DFT results

Calculations on LaLuCO(11-20) surface (No. 160) (3.6 Å film) with DFT-PBEsol yield an EA of 2.1 eV.

Calculations on a sheet of ZrSn3S8 (P2/m) (2 layers) with LAK yield an EA of 5.7 eV.

Calculations on SiO<sub>2</sub>(010) surface (No. 33) (10.6 Å film) with revPBE yield an EA of 3.9 eV. Experiment gives SiO2 (phase not stated) an electron affinity of 0.9 eV.

With SCAN, we obtain for PbCdS<sub>2</sub>(10-10) surface (No. 166) (3.5 Å film) an EA of 3.7 eV.

With revPBE+D3(BJ), we obtain for ordered InAs<sub>0.5</sub>Sb<sub>0.5</sub>(11-20) surface (No. 156) (9.0 Å film) an EA of 3.9 eV.

Calculations on KNaTe(001) surface (No. 62) (9.4 Å film) with DFT-PBE yield an EA of 1.7 eV.

Calculations on β-CsCl(001) surface (6.9 Å film) with r2SCAN+D3(BJ) yield an EA of 0.6 eV.

With DFT-PBE, we obtain for rock salt PbTe(001) surface (No. 225) (12.9 Å film) an EA of 3.5 eV. Experimentally, PbTe (cubic, Fm-3m) has an electron affinity of 4.6 eV (298 K).

With DFT-PBE, we obtain for the (110) facet of gray tin (Sn) (4.7 Å film, hydrogen-capped) an EA of 3.7 eV.

With DFT-PBEsol, we obtain for ordered Cd<sub>0.2</sub>Zn<sub>0.8</sub>S<sub>0.8</sub>Te<sub>0.2</sub>(010) surface (No. 160) (8.0 Å film) an EA of 3.7 eV.

Calculations on CdSe<sub>2</sub>O<sub>5</sub>(001) surface (No. 15) (13.1 Å film) with DFT-PBEsol yield an EA of 3.5 eV.

With DFT-PBE, we obtain for the (11-20) surface of B2NP (R3m) (7.2 Å film) an EA of 4.8 eV.

Calculations on tetragonal LaNbO<sub>4</sub>(001) surface (8.8 Å film) with TPSS yield an EA of 2.9 eV.

Calculations on MgSiAs<sub>2</sub>(11-20) surface (No. 156) (10.1 Å film) with DFT-PBEsol yield an EA of 4.3 eV.

Calculations on Zn<sub>2</sub>SO(110) surface (No. 123) (7.1 Å film) with DFT-PBEsol yield an EA of 4.7 eV.

Calculations on MnHgSeTe(11-20) surface (No. 156) (6.6 Å film) with DFT (LDA) (remark: not the ground state) yield an EA of 4.7 eV.

With RPBE, we obtain for NaAgO(110) surface (No. 216) (3.9 Å film) an EA of 3.7 eV.

With BLYP, we obtain for AgReO<sub>4</sub>(001) surface (No. 88) (11.3 Å film) an EA of 5.0 eV.

Calculations on the (100) surface of Si3C2Ge (Imm2) (9.4 Å film) with DFT-PBE yield an EA of 4.8 eV.

Calculations on a silicon dopant on an antimony site (Si<sub>Sb</sub>) (site 3 of 4) in a sheet of Sb<sub>6</sub>SSe<sub>4</sub>Te<sub>4</sub> (16.7% Si) with r2SCAN+D3(BJ)-ATM (remark: doubtful) yield an EA of 4.8 eV.

With DFT-PBE, we obtain for the (001) surface of SnSe2 (Fd-3m) (11.1 Å film) an EA of 5.4 eV. In the lab, SnSe2 (P-3m1) shows an electron affinity of 5.18 eV (n-type).

Calculations on the (11-20) surface of GaAl2As3 (P3m1) (10.0 Å film) with r2SCAN+D4 yield an EA of 4.4 eV.

With vdW-DF-C09, we obtain for a sheet of Al8Te2Se3S3 (Cm) (2 layers) (remark: doubtful) an EA of 3.8 eV.

With DFT-PBEsol, we obtain for ordered In<sub>0.5</sub>Ga<sub>0.5</sub>P<sub>0.5</sub>Sb<sub>0.5</sub>(11-20) surface (No. 160) (4.2 Å film) an EA of 3.7 eV.